Pd4YCa3 (P4/mmm) by r2SCAN -> bulk modulus 65 GPa
Pd9MnZr2 (P4/mmm) by r2SCAN -> bulk modulus 174 GPa
Heusler InPd2Gd by r2SCAN -> bulk modulus 110 GPa
C20H30N2O6P2 (P-1) by r2SCAN+rVV10 -> bulk modulus 14 GPa
Zr2Te3 (P21/m) by r2SCAN+rVV10 -> bulk modulus 48 GPa
C13H23BN2 (P21) by r2SCAN+rVV10 -> bulk modulus 13 GPa
CrMn2Se6 (C2/m) by r2SCAN+rVV10 -> bulk modulus 38 GPa
Cr3Si-type Nb3Sb by r2SCAN -> bulk modulus 180 GPa